formula & space group & functional & remark & result \\
\hline
LaScO2 & R-3m & SevenNet-l3i5 (machine-learned potential) & - & volume 19.8 Å³/atom \\
ordered Mg0.5Hg0.5S & I-42d & GAM & - & electron effective mass 0.22 m_e \\
ordered Mg0.25Cd0.75Se & R3m & DFT (PBEsol) & - & volume 27.6 Å³/atom \\
Lu3BiO4Br4 & I4mm & HSE06+D3(BJ) & - & volume 19.1 Å³/atom \\
Mg3Ca & Fm-3m & vdW-DF-cx & doubtful: the k-mesh, or the interpolation on it, may be too coarse & density of states within about 0.2 eV of the Fermi level 0.585 states/eV per atom; mean Fermi velocity 6.392 10⁵ m/s \\
Ba2SrZn2 & P-3m1 & MACE-MPA-0 (machine-learned potential) & without LO-TO splitting & highest zone-center phonon 96 cm-1 \\
Ga2BNSb2 & Imm2 & DFT (PBEsol) & without LO-TO splitting & highest zone-center phonon 898 cm-1 \\
ZnGa3Si4 & Imm2 & DFT (PBEsol) & without LO-TO splitting & highest zone-center phonon 321 cm-1 \\